* gaseous SnH2Et2, name: diethyldihydridotin: binary-encounter-Bethe (BEB) theory on Hartree-Fock orbitals with an ωB97M-V threshold (remark: this method missed its lab check) peak total electron-impact ionization cross section 15.9 Å²
* gaseous MoCl5(SH), name: pentachloro(sulfanyl)molybdenum: binary-encounter-Bethe (BEB) theory on G0W0 levels//ωB97X-D3(BJ) (remark: not checked against measurements) peak total electron-impact ionization cross section 26.7 Å², electron energy at the peak of the ionization cross section 67 eV
* gaseous IrI(CO)3, name: tricarbonyliodoiridium: binary-encounter-Bethe (BEB) theory on G0W0 levels//ωB97X-D3(BJ) (remark: not checked against measurements) peak total electron-impact ionization cross section 20.5 Å², electron energy at the peak of the ionization cross section 74 eV
* gaseous Al(O)Me, name: methyloxoaluminium: binary-encounter-Bethe (BEB) theory on Hartree-Fock orbitals with an ωB97M-V threshold (remark: this method missed its lab check) peak total electron-impact ionization cross section 7.87 Å²